Simulation summary

r2SCAN predicts that a Ga atom (with a share of the trapped electrons; neighbours O at 1.90, 1.95 and 1.97 Å; nearest metal In at 2.76 Å; 1.08 Å from the defect) at an O vacancy (charge 0; the missing O was bonded to 2 In and 1 Ga; nearest metals Ga at 1.1 Å, In at 2.0 Å, In at 3.0 Å, Zn at 3.2 Å and In at 3.6 Å) in a-InGaZnO4 (cooling rate 270 K/ps) (remark: not checked against measurements; a learned potential made the glass; includes a lasting rearrangement of the glass; with the core hole its sign may differ) has an initial-state gallium 1s core-electron binding energy minus its mean value in the film without defects of 0.02 eV and an initial-state ΔBE(Ga 1s) vs. the same atom without the defect of -0.35 eV.